First-principles data

We ran DD-RSH-CAM on C incorporated on the Mg sublattice (CMg) in tetragonal ordered Mg₀.₅Zn₀.₅Se (space group P4̄m2) (alloy with an ordered atomic arrangement) and found that its distance between C and its nearest neighbor Se in the +2 charge state is 2.02 Å, its distance of the C atom from the lattice site, charge +2 is 0.02 Å, its distance between C and its nearest neighbor Se in the +1 charge state is 1.93 Å, its distance of the C atom from the lattice site, charge +1 is 0.58 Å, its distance between C and its nearest neighbor Se in the -1 charge state is 1.72 Å and its distance of the C atom from the lattice site, charge -1 is 2.93 Å.